Compound & Symmetry & Theory & Result \\
\hline
C14H13Ag2NO5P2 & P-1 & r2SCAN+rVV10 & electrons per atom (filled shells, Ag 4d) 9.9; band centre from the valence band top (filled shells, Ag 4d) -1.58 eV; electrons per atom (filled shells, C 2p) 2.9; band centre from the valence band top (filled shells, C 2p) -4.81 eV; electrons per atom (filled shells, P 3p) 1.3; band centre from the valence band top (filled shells, P 3p) -6.27 eV \\
LaPdBi & P63/mmc, hexagonal & r2SCAN+rVV10 & electrons per atom (filled shells, La 5d) 2.0; band centre from the Fermi level (filled shells, La 5d) -2.83 eV; electrons per atom (filled shells, La 4f) 0.2; band centre from the Fermi level (filled shells, La 4f) -2.01 eV; electrons per atom (filled shells, Pd 4d) 9.4; band centre from the Fermi level (filled shells, Pd 4d) -3.32 eV \\
Mg2InGa & P4/mmm & r2SCAN & electrons per atom (filled shells, Ga 4p) 2.8; band centre from the Fermi level (filled shells, Ga 4p) -2.93 eV \\
FeRu2O6 & P42/mnm & r2SCAN+U & electrons per atom (filled shells, Fe 3d) 5.6; band centre from the Fermi level (filled shells, Fe 3d) -6.66 eV; electrons per atom (filled shells, Ru 4d) 5.7; band centre from the Fermi level (filled shells, Ru 4d) -4.05 eV; electrons per atom (filled shells, O 2p) 4.9; band centre from the Fermi level (filled shells, O 2p) -4.32 eV \\
O & P42/mnm & r2SCAN+rVV10 & electrons per atom (filled shells, O 2p) 3.7; band centre from the valence band top (filled shells, O 2p) -4.63 eV \\
Ta2V3Cu & P63/mmc, hexagonal & r2SCAN & electrons per atom (filled shells, Ta 5d) 4.1; band centre from the Fermi level (filled shells, Ta 5d) -1.91 eV; electrons per atom (filled shells, V 3d) 4.0; band centre from the Fermi level (filled shells, V 3d) -1.62 eV; electrons per atom (filled shells, Cu 3d) 9.5; band centre from the Fermi level (filled shells, Cu 3d) -3.91 eV \\
Y3Ag4InS8 & R-3m, rhombohedral & r2SCAN+rVV10 & electrons per atom (filled shells, Ag 4d) 9.9; band centre from the valence band top (filled shells, Ag 4d) -2.91 eV; electrons per atom (filled shells, Y 4d) 1.8; electrons per atom (filled shells, In 5s) 1.0; band centre from the valence band top (filled shells, In 5s) -6.15 eV; electrons per atom (filled shells, In 5p) 1.5 \\
Ba3Ru4Ga4 & I-43m, cubic & r2SCAN & electrons per atom (filled shells, Ga 4p) 2.3; band centre from the Fermi level (filled shells, Ga 4p) -1.98 eV \\
Sr2PtCuIn4 & Amm2, orthorhombic & r2SCAN & electrons per atom (filled shells, Pt 5d) 9.2; band centre from the Fermi level (filled shells, Pt 5d) -3.23 eV; electrons per atom (filled shells, Cu 3d) 9.7; band centre from the Fermi level (filled shells, Cu 3d) -3.17 eV; electrons per atom (filled shells, In 5s) 1.3; band centre from the Fermi level (filled shells, In 5s) -5.54 eV \\
C15H12N4O4S & P-1, triclinic & r2SCAN+rVV10 & electrons per atom (filled shells, C 2p) 2.7; band centre from the valence band top (filled shells, C 2p) -5.04 eV; electrons per atom (filled shells, H 1s) 0.7; band centre from the valence band top (filled shells, H 1s) -6.20 eV; electrons per atom (filled shells, O 2p) 4.5; band centre from the valence band top (filled shells, O 2p) -3.72 eV \\
CsKBa2I6 & R3 & r2SCAN+rVV10 & electrons per atom (filled shells, I 5p) 5.8; band centre from the valence band top (filled shells, I 5p) -0.64 eV \\
Co2PdPt & Cmmm & r2SCAN & electrons per atom (filled shells, Co 3d) 7.6; band centre from the Fermi level (filled shells, Co 3d) -2.73 eV; electrons per atom (filled shells, Pd 4d) 9.3; band centre from the Fermi level (filled shells, Pd 4d) -3.46 eV; electrons per atom (filled shells, Pt 5d) 9.0; band centre from the Fermi level (filled shells, Pt 5d) -3.81 eV \\
Na2HPO4·H2O & P-1, triclinic & r2SCAN & electrons per atom (filled shells, H 1s) 0.4; band centre from the valence band top (filled shells, H 1s) -6.68 eV; electrons per atom (filled shells, P 3p) 1.1; band centre from the valence band top (filled shells, P 3p) -4.53 eV; electrons per atom (filled shells, O 2p) 5.1; band centre from the valence band top (filled shells, O 2p) -2.51 eV \\
Pt2FeGa & P4/mmm & r2SCAN & electrons per atom (filled shells, Pt 5d) 9.0; band centre from the Fermi level (filled shells, Pt 5d) -3.95 eV; electrons per atom (filled shells, Fe 3d) 6.5; band centre from the Fermi level (filled shells, Fe 3d) -3.34 eV; electrons per atom (filled shells, Ga 4s) 1.3; band centre from the Fermi level (filled shells, Ga 4s) -7.43 eV \\
Ba3Hf2VO9 & C2/m, monoclinic & r2SCAN+U & electrons per atom (filled shells, Ba 5p) 5.9; band centre from the valence band top (filled shells, Ba 5p) -11.48 eV; electrons per atom (filled shells, Hf 5d) 1.8; band centre from the valence band top (filled shells, Hf 5d) -3.98 eV; electrons per atom (filled shells, V 3d) 2.9; band centre from the valence band top (filled shells, V 3d) -3.33 eV \\
W5NiIr4 & P4/mmm & r2SCAN & electrons per atom (filled shells, W 5d) 4.9; band centre from the Fermi level (filled shells, W 5d) -3.27 eV; electrons per atom (filled shells, Ni 3d) 8.7; band centre from the Fermi level (filled shells, Ni 3d) -2.43 eV; electrons per atom (filled shells, Ir 5d) 7.8; band centre from the Fermi level (filled shells, Ir 5d) -3.77 eV \\
Ba3Ta5O15 & P4/mbm & r2SCAN & electrons per atom (filled shells, Ba 5p) 5.9; band centre from the Fermi level (filled shells, Ba 5p) -14.14 eV; electrons per atom (filled shells, Ta 5d) 2.4; band centre from the Fermi level (filled shells, Ta 5d) -6.97 eV; electrons per atom (filled shells, O 2p) 5.0; band centre from the Fermi level (filled shells, O 2p) -5.80 eV \\
Nb5Ga & Cmmm, orthorhombic & r2SCAN & electrons per atom (filled shells, Nb 4d) 4.2; band centre from the Fermi level (filled shells, Nb 4d) -1.80 eV; electrons per atom (filled shells, Ga 4s) 1.0; band centre from the Fermi level (filled shells, Ga 4s) -7.01 eV; electrons per atom (filled shells, Ga 4p) 2.3; band centre from the Fermi level (filled shells, Ga 4p) -2.65 eV \\
C10H10Cl2N2O2 & P21, monoclinic & r2SCAN+rVV10 & electrons per atom (filled shells, C 2p) 2.7; band centre from the valence band top (filled shells, C 2p) -5.52 eV; electrons per atom (filled shells, H 1s) 0.7; band centre from the valence band top (filled shells, H 1s) -6.13 eV; electrons per atom (filled shells, O 2p) 4.4; band centre from the valence band top (filled shells, O 2p) -4.69 eV \\
C13H9Cl2NO3S & P-1 & r2SCAN+rVV10 & electrons per atom (filled shells, N 2p) 3.7; band centre from the valence band top (filled shells, N 2p) -5.25 eV; electrons per atom (filled shells, S 3p) 1.5; band centre from the valence band top (filled shells, S 3p) -7.34 eV; electrons per atom (filled shells, Cl 3p) 5.0; band centre from the valence band top (filled shells, Cl 3p) -2.76 eV \\
Cs3CePa3Se8 & R-3m, rhombohedral & r2SCAN+rVV10 & electrons per atom (filled shells, Cs 5p) 6.0; band centre from the Fermi level (filled shells, Cs 5p) -10.16 eV; electrons per atom (filled shells, Ce 5d) 1.8; electrons per atom (filled shells, Ce 4f) 1.2; band centre from the Fermi level (filled shells, Ce 4f) -0.80 eV; electrons per atom (filled shells, Pa 6d) 2.4 \\
Cu2Au5Ga & I4/mmm, tetragonal & r2SCAN & electrons per atom (filled shells, Ga 4p) 2.5; band centre from the Fermi level (filled shells, Ga 4p) -4.25 eV \\
C11H8Cl2N2OZn & C2/c & r2SCAN+rVV10 & electrons per atom (filled shells, N 2p) 3.7; band centre from the valence band top (filled shells, N 2p) -4.55 eV; electrons per atom (filled shells, H 1s) 0.7; band centre from the valence band top (filled shells, H 1s) -5.74 eV; electrons per atom (filled shells, Zn 3d) 10; band centre from the valence band top (filled shells, Zn 3d) -4.73 eV \\
YAgZnF6 & P-31c, trigonal & r2SCAN & electrons per atom (filled shells, Ag 4d) 10; band centre from the valence band top (filled shells, Ag 4d) -0.57 eV; electrons per atom (filled shells, Y 4d) 0.9; band centre from the valence band top (filled shells, Y 4d) -4.63 eV; electrons per atom (filled shells, Zn 3d) 10; band centre from the valence band top (filled shells, Zn 3d) -4.43 eV \\
Ca2PaRh2 & C2/c, monoclinic & r2SCAN & electrons per atom (filled shells, Pa 6d) 3.5; band centre from the Fermi level (filled shells, Pa 6d) -2.57 eV; electrons per atom (filled shells, Pa 5f) 1.6; band centre from the Fermi level (filled shells, Pa 5f) -2.37 eV; electrons per atom (filled shells, Rh 4d) 8.3; band centre from the Fermi level (filled shells, Rh 4d) -3.15 eV \\
HfVSn & P4/nmm, tetragonal & r2SCAN & electrons per atom (filled shells, Hf 5d) 3.2; band centre from the Fermi level (filled shells, Hf 5d) -1.90 eV; electrons per atom (filled shells, V 3d) 3.9; band centre from the Fermi level (filled shells, V 3d) -1.49 eV; electrons per atom (filled shells, Sn 5s) 1.3; band centre from the Fermi level (filled shells, Sn 5s) -8.34 eV \\
Ni3Ga2Al2 & R-3m, rhombohedral & r2SCAN & electrons per atom (filled shells, Al 3p) 2.3; band centre from the Fermi level (filled shells, Al 3p) -4.66 eV \\
Cu3RhO6 & R3, rhombohedral & r2SCAN & electrons per atom (filled shells, Cu 3d) 9.0; band centre from the valence band top (filled shells, Cu 3d) -3.55 eV; electrons per atom (filled shells, Rh 4d) 7.0; band centre from the valence band top (filled shells, Rh 4d) -3.10 eV; electrons per atom (filled shells, O 2p) 5.0; band centre from the valence band top (filled shells, O 2p) -4.07 eV \\
TiTa2Sn & P4/mmm, tetragonal & r2SCAN & electrons per atom (filled shells, Ti 3d) 2.9; band centre from the Fermi level (filled shells, Ti 3d) -1.58 eV; electrons per atom (filled shells, Ta 5d) 4.1; band centre from the Fermi level (filled shells, Ta 5d) -2.00 eV; electrons per atom (filled shells, Sn 5s) 1.2; band centre from the Fermi level (filled shells, Sn 5s) -8.71 eV \\
ZrPd15Sn4 & P4/mmm, tetragonal & r2SCAN & electrons per atom (filled shells, Zr 4d) 2.7; band centre from the Fermi level (filled shells, Zr 4d) -3.24 eV; electrons per atom (filled shells, Pd 4d) 9.3; band centre from the Fermi level (filled shells, Pd 4d) -2.99 eV; electrons per atom (filled shells, Sn 5s) 1.4; band centre from the Fermi level (filled shells, Sn 5s) -7.72 eV \\
V4CuAuC2 & P-6m2, hexagonal & r2SCAN & electrons per atom (filled shells, C 2p) 3.3; band centre from the Fermi level (filled shells, C 2p) -4.65 eV \\
Y3ZrPd12 & P4/mmm, tetragonal & r2SCAN & electrons per atom (filled shells, Y 4d) 2.0; band centre from the Fermi level (filled shells, Y 4d) -2.80 eV; electrons per atom (filled shells, Zr 4d) 2.7; band centre from the Fermi level (filled shells, Zr 4d) -3.10 eV; electrons per atom (filled shells, Pd 4d) 9.3; band centre from the Fermi level (filled shells, Pd 4d) -2.73 eV \\